Q: What does DFT-r2SCAN give for a dilute Lu impurity in Hf$_{5}$BN$_{4}$ (I4/m, no. 87)?
A: The E$_{sol}$(Lu_Hf) is -0.60 eV, the Hf-site substitutional solution enthalpy of Lu at solute saturation is 0.26 eV and the ΔV per Lu-for-Hf substitution is 2.5 Å^3.